With r2SCAN on HSE06 geometries, we obtain for Y incorporated on the Hf sublattice adjacent to La incorporated on the Hf sublattice in HfZrO<sub>4</sub> (#7) (polar orthorhombic phase, Hf and Zr in alternate (001) planes, charge -1, spin 1/2, about C1 symmetry, nucleus: Zr with 7 O at 2.04 to 2.30 Å, 4.04 Å from the atom with the most spin) (remark: this charge is never the stable one; the isotropic part is numerically unsure by about 3 MHz; the isotropic part lacks core polarization; in a test radical the isotropic part was over 25% off the all-electron value) an isotropic hyperfine parameter a for zirconium-91 of -13.6 MHz.
With HSE06, we obtain for Os incorporated on the Zr sublattice in monoclinic ZrO<sub>2</sub> (#14) (charge -1, spin 1/2, about C1 symmetry, nucleus: Zr with 7 O at 2.04 to 2.29 Å, 3.34 Å from the atom with the most spin) (remark: hardly checked against measurements for such a metal; the isotropic part is numerically unsure by about 3 MHz; the isotropic part lacks core polarization) an isotropic hyperfine parameter a for zirconium-91 of -9.78 MHz.